DFT results

| Crystal | Symmetry | Case | Functional | Work function Φ [eV] |
|---|---|---|---|---|
| La3AgZn2 | P4/mmm | (001) surface, ending in half a plane of Ag over La | DFT-r2SCAN | 3.69 |
| Ta6Fe7 | R-3m | (0001) surface, ending in 2 Ta over Ta | DFT-r2SCAN | 4.14 |
| LaPdGa6 (0 0 1) surface | P4/mmm | terminated by half a layer of La over Ga | DFT-r2SCAN | 3.29 |
| Ti8GaC4 | I4/m | (310) surface, ending in Ti over Ti | DFT-r2SCAN | 3.74 |
| V8O15 | P-1 | (001) surface, ending in O over V2O, O and O | DFT-r2SCAN | 4.42 |
| Zr3Sb (1 0 1) surface | I-4 | terminated by Zr over Zr and Sb | DFT-r2SCAN | 3.41 |
| RuIn3 (1 0 0) surface | P42/mnm | terminated by RuIn2 over RuIn2 | DFT-r2SCAN | 4.20 |
| U2Co2Al (1 1 0) surface | P4/mbm | terminated by U over 2 Al | DFT-r2SCAN | 3.14 |
| LaMnCoGe2 (0 0 1) surface | I-4m2 | terminated by La over Ge | DFT-r2SCAN | 2.45 |
| IrSn2 | Fm-3m | (110) surface, ending in half a plane of IrSn2 over IrSn2 | DFT-r2SCAN | 4.51 |
| Zr2TiAg (1 0 0) surface | P4/mmm | terminated by 2 Zr over TiAg | DFT-r2SCAN | 3.30 |
| Ta2Ge (1 1 0) surface | I4/mcm | terminated by 2 Ta over Ta | DFT-r2SCAN | 4.48 |
| DyMgIn | P-62m | (10-10) surface, ending in DyMgIn over Mg | DFT-r2SCAN | 3.60 |
| SrRh2F11 (1 1 0) surface | I4/mcm | terminated by 4 F over Rh2F3 (out of Rh2F4) and 4 F | DFT-r2SCAN | 8.75 |
| LaMgCu2 (10-10) surface | P63/mmc | terminated by 2 Mg over LaCu2 | DFT-r2SCAN | 3.37 |
| MnP-type RuP (1 0 1) surface | - | terminated by P over P and Ru | DFT-r2SCAN | 5.17 |